| Formula | Case | Theory | Remark | Result |
|---|---|---|---|---|
| Ti-O bond-breaking step in wet etching of TiO2 (modeled by the Ti(OH)3-OTi(OH)3 cluster) by liquid water | hydrolyzed in pure water, 2 more waters included explicitly | ωB97M-V/SMD//B3LYP-D4 | this method missed its lab check; includes the metal's uptake of water; the metal may hold too few waters; forms with a further bridge, which can be much lower, were left out | ΔGRC relative to isolated reactants (T = 25 °C) 4.1 kJ mol⁻¹; ΔG‡ (Ti–O cleavage, 25 °C, vs. separated reactants) 40.9 kJ mol⁻¹; G_rel of the product complex (25 °C, reference: infinitely separated reactants) 32.3 kJ mol⁻¹ |
| the aqueous cleavage of the Si-O bond of SiH(CH3)2-OSiH3 (a cluster model of a silylated oxide or low-k film) by HF with H3O⁺ | 3 further explicit waters, etchant at 1 mol/L, its parts already together, direct path with no adduct | r2SCAN-D4/SMD//B3LYP-D4 | this method missed its lab check | ΔGRC relative to isolated reactants (T = 25 °C) 30.0 kJ mol⁻¹; ΔG(25 °C) for separated reactants → TS (Si–O cleavage with Si–F formation and 2 H transfers) 71.5 kJ mol⁻¹; G_rel of the product complex (25 °C, reference: infinitely separated reactants) 17.9 kJ mol⁻¹ |